Calculated properties

crystal & space group & method & theoretical density [g/cm³] & E_compound − E_competing phases [meV atom⁻¹] \\
\hline
CoSnWO6 & P-1 & r²SCAN+U+rVV10 & 7.50 & 12 \\